Calculated properties

Within r²SCAN with HSE06 band edges, N<sub>O</sub> in yttrium scandate (YScO<sub>3</sub>) (space group Ibca) (16f lattice site located at 0.12, 0.11, 0.16) is found to have a (2+/3+) defect level above the top of the valence band of 1.14 eV, a (2+/3+) defect level below the bottom of the conduction band of 4.48 eV, a (−/0) defect level above the top of the valence band of 2.42 eV and a (−/0) defect level below the bottom of the conduction band of 3.20 eV.